Simulation summary

DD-r2SCAN run on rhombohedral lanthanum aluminate, vacancy on the lanthanum sublattice paired with fluorine substituting for oxygen, ground-state configuration in each charge state (remark: rough, as the host's stress is far from linear; not checked against measurements) finished: pressure coefficient of the (-1/-2) charge transition level with respect to the valence band edge = -2 meV/GPa, pressure coefficient of the depth of the (-1/-2) charge transition level below the conduction band edge = -6 meV/GPa